compound; symmetry; system; method; remark; substitution energy [eV]
D022 Pd3In; -; copper atom occupying an indium lattice site, 1/8 substitution; DFT (PBEsol); doubtful; 1.90
2H-TaSe2; -; gold atom occupying a tantalum lattice site, 1/8 substitution; PET-MAD-S 1.6 (machine-learned potential); doubtful: it includes the strain energy of another functional's geometry; 3.48
LiZrRhSn; F-43m; Pd substituting for Rh, 1 in 8; HSE06 hybrid DFT; doubtful: it includes the strain energy of another functional's geometry; 1.52
InAl5P4Sb2; P3m1, trigonal; gallium atom occupying an aluminum lattice site (site 1 of 5), 1/15 substitution; DFT (PBEsol); -; 0.39
Y2Ir3GaSi4; C222, orthorhombic; aluminum atom occupying a silicon lattice site (site 3 of 3), 1/12 substitution; HSE06 hybrid DFT; -; 0.27
Hg2Zn3S5; Cm, monoclinic; gallium atom occupying a zinc lattice site (site 3 of 3), 1/9 substitution; rev-vdW-DF2; doubtful: it includes the strain energy of another functional's geometry; 0.83
HgTe; F-43m, cubic; silicon atom occupying a tellurium lattice site, 1/27 substitution; DFT-LDA; doubtful: it includes the strain energy of another functional's geometry; 1.48
Ge4SSe3; P21, monoclinic; iodine atom occupying a selenium lattice site (site 1 of 3), 1/12 substitution; rVV10; -; 0.55
RuAl2; I4/mmm; Bi substituting for Al, 1 in 18; SevenNet-0 (machine-learned potential); -; 2.87
InAl5N4P2; Cm, monoclinic; germanium atom occupying an aluminum lattice site (site 3 of 5), 1/15 substitution; MACE-MPA-0 (machine-learned potential); -; 2.13
Ba2MgPtO6; Fm-3m, cubic; tin atom occupying a magnesium lattice site, 1/4 substitution; r2SCAN meta-GGA; -; 0.73
Pb3Cd2S5; C2/m, monoclinic; antimony atom occupying a lead lattice site (site 1 of 2), 1/9 substitution; DFT (PBEsol); -; 1.44
WMo2SnS8; P-6m2, hexagonal; nitrogen atom occupying a sulfur lattice site (site 1 of 4), 1/24 substitution; r²SCAN+D3(BJ)-ATM; -; 1.96
Hf3Zn3N; Fd-3m, cubic; selenium atom occupying a nitrogen lattice site, 1/4 substitution; r2SCAN meta-GGA; doubtful; 3.54
Ir7Rh3; P-1; Pt substituting for Rh (next to 12 Ir), 1 in 9; DFT (PBEsol); -; 0.38
Hf3ZrS7Te; P3m1; P substituting for S (site 4 of 7), 1 in 28; MS-B86bl; doubtful: it includes the strain energy of another functional's geometry; 2.68
Ti2RuAu; P4/mmm; Ta substituting for Ti, 1 in 16; SevenNet-l3i5 (machine-learned potential); -; 0.71
TaGe2; P3212; W substituting for Ta, 1 in 9; vdW-DF3-opt2; doubtful: it includes the strain energy of another functional's geometry; 1.10
rocksalt SnSe; Fm-3m, cubic; iodine atom occupying a selenium lattice site, 1/16 substitution; HSE06 hybrid DFT; doubtful: it includes the strain energy of another functional's geometry; 0.83
NiV2Se6; C2/m, monoclinic; sulfur atom occupying a selenium lattice site (site 2 of 3), 1/18 substitution; r²SCAN+SOC; doubtful: it includes the strain energy of another functional's geometry; -0.32
K2NiF4-type Ba2SnO4; -; ruthenium atom occupying a tin lattice site, 1/5 substitution; HSE06 hybrid DFT; -; 1.92
ZrGeO4; C2/c; Ru substituting for Zr, 1 in 4; HSE06 hybrid DFT; doubtful: it includes the strain energy of another functional's geometry; 10.20
HfSnS2Se2; C2/m, monoclinic; bromine atom occupying a sulfur lattice site (next to 3 Sn), 1/8 substitution; rVV10; doubtful: it relaxed to a cell whose proportions differ from the given one's by over 8%; -0.38
Cr3Si-type V3Pt; -; chromium atom occupying a platinum lattice site, 1/8 substitution; vdW-DF2; -; 0.70